Simulation summary

| Crystal | System | Functional | Remark | Onset of the O K-edge absorption (where the cross-section reaches 0.25 Mb) [eV] | Centroid of the O K-edge absorption (over 528 to 548 eV) [eV] | Peak energy of the O K-edge absorption (1st of 2 peaks) [eV] | Peak energy of the O K-edge absorption (2nd of 2 peaks) [eV] |
|---|---|---|---|---|---|---|---|
| a-InZnO (In:Zn = 1:5) | mean spectrum of 8 random O atoms, pristine, quenched model 2, 1 eV broadening, energies calibrated against the measured ZnO peak | r²SCAN with a full core hole | such values missed their lab check; a learned potential made the glass | 531.77 | 538.57 | 534.5 | 536.9 |